DFT results

We ran PBEsol on Mn5Co6Ge (space group Immm) and found that its magnetization M is 1.75 μ_B/atom.

We ran rMS-RPBEl on the CrAl12(001) surface (space group Im-3) (7.5 Å thick film) and found that its magnetization M is 0.14 μ_B/atom.

We ran r2SCAN+SOC on the ScAlGe(100) surface (space group P4/nmm) (7.7 Å thick film) and found that its work function Φ is 3.80 eV.

We ran r²SCAN on Sc4RuZnGa2 (space group R-3m) and found that its unit cell dimension a is 4.662 Å and its lattice constant c is 22.78 Å.

We ran SevenNet-0 (machine-learned potential) on the (110) surface of TaCo2In (space group Fm-3m) (8.6 Å film) and found that its surface formation energy is 1.32 J m-2.

We ran PBEsol on the MoFe4(110) surface (space group I4/m) (18.0 Å thick film) and found that its average nearest-neighbor distance is 2.445 Å, its extent of the slab's atomic coordinates along the surface normal is 17.03 Å and its shortest interatomic distance is 2.398 Å.

We ran r²SCAN on the Zr2BN(001) surface (space group Cmcm) (4.8 Å thick film) and found that its average nearest-neighbor distance is 2.070 Å, its extent of the slab's atomic coordinates along the surface normal is 3.456 Å and its shortest interatomic distance is 1.749 Å.

We ran HISS on the (001) surface of Sr8Ca (space group I4/mmm) (5.9 Å film) (remark: doubtful) and found that its DOS near E_F (about ±0.2 eV) is 1.112 states/eV per atom.

We ran HSE06 on the CaTiO3(10-11) surface (space group R-3) (4.4 Å thick film) and found that its surface formation energy is 0.91 J m-2.

When the Ta2Nb(100) surface (space group I4/mmm) (11.5 Å thick film) is calculated with r2SCAN+SOC, the DOS near E_F (about ±0.2 eV) is 1.086 states/eV per atom.

We ran MACE-MPA-0 (machine-learned potential) on ordered Sc0.4In0.2Al0.4N (space group Imm2) and found that its enthalpy of formation is -1.14 eV/atom.

We ran r²SCAN on an Ag-on-Cd substitution in Na2YbCdSb2 (space group Pmc21) (1-in-4 replacement) (remark: 4f levels left out) and found that its theoretical largest gap near E_F is 0.745 eV and its theoretical energy of the lowest unoccupied state relative to the highest occupied state is 0.000 eV.

We ran r²SCAN on Y2PtAs2 (space group P63mc) and found that its softest optical mode frequency at q = 0 (negative if unstable) is 45.95 1/cm.

When a Ti-on-vanadium substitution in L12 VRh3 (25% Ti doping) is calculated with HSE06, the DOS near E_F (about ±0.4 eV) is 0.422 states/eV per atom.

When a P-on-Ga substitution in hexagonal YGaO3 (space group P63cm) (1-in-6 replacement) is calculated with r2SCAN+rVV10, the ΔE_sub is 2.55 eV.

When BaCuBi (space group I41md) is calculated with PBEsol, the theoretical band gap E_g is 0.00 eV.

We ran r²SCAN on the La3CoGa3Ge2(10-10) surface (space group P-62m) (18.6 Å thick film) and found that its DOS near E_F (about ±0.2 eV) is 0.360 states/eV per atom, its spin polarization near the Fermi level is 24.25 % and its largest on-site spin moment is 0.988 μB.

When Pt2Pd8Sn (space group C2/m) is calculated with PBEsol, the enthalpy of formation is -0.22 eV/atom.

We ran HSE06 on GaB2As2Sb (space group Imm2) (remark: doubtful: it includes the strain energy of another functional's geometry) and found that its enthalpy of formation is 0.09 eV/atom.

We ran HSE12s on the (001) surface of K2Ag2GeS4 (space group Fddd) (15.5 Å film) and found that its electron affinity is 2.45 eV.

When a Cd-on-Ag substitution in BaScAgS2Se (space group Cmcm) (1-in-6 replacement) is calculated with AM05, the theoretical largest gap near E_F is 1.179 eV and the theoretical energy of the lowest unoccupied state relative to the highest occupied state is 0.000 eV.

When a Bi-on-Si substitution in TaSi2 (space group P3112) (1-in-18 replacement) is calculated with r²SCAN, the DOS near E_F (about ±0.4 eV) is 0.289 states/eV per atom.

When the VW3N4(100) surface (space group Imm2) (7.1 Å thick film) is calculated with r²SCAN, the DOS near E_F (about ±0.2 eV) is 0.439 states/eV per atom.

We ran rev-vdW-DF2 on Sn2PtSe2S4 (space group Cm) (remark: doubtful) and found that its hole effective mass (harmonic mean over directions) is 0.676 m_0.